Simulation summary

HSE06 predicts that Zn2SnPbAs2Sb2 (Ama2) (remark: doubtful: it includes the strain energy of another functional's geometry) has a ΔE vs. C2 order of 11.44 meV atom⁻¹.
HSE06 gives Ag1 Cd1 Cu1 Se2 Si1 Te2 (Aem2) a ΔE vs. C2 order of 4.666 meV atom⁻¹.
LDA gives As1 Ge2 Mg2 P3 (Amm2) (P1 ordered phase, 50% dissimilar pairs) (remark: doubtful: it includes the strain energy of another functional's geometry) a ΔE vs. C2 order of 114.6 meV atom⁻¹.
optB88-vdW predicts that Lu1 S4 Te2 Y3 (P-1) (P-1 ordered phase, 36% dissimilar pairs) (remark: doubtful: it includes the strain energy of another functional's geometry) has a ΔE vs. C2 order of -0.137 meV atom⁻¹.
HSE12s predicts that As3 Mg2 P1 Sn2 (Amm2) (remark: doubtful: it includes the strain energy of another functional's geometry) has a ΔE vs. C2 order of 78.43 meV atom⁻¹.
PBEsol predicts that Cd2 Hg1 S1 Te4 Zn2 (P1) (P1 ordered phase, 50% dissimilar pairs) has a ΔE vs. C2 order of 10.76 meV atom⁻¹.
PBEsol gives As3 Cd2 P1 Si2 (C2) (P1 ordered phase, 67% dissimilar pairs) a ΔE vs. C2 order of -0.006 meV atom⁻¹.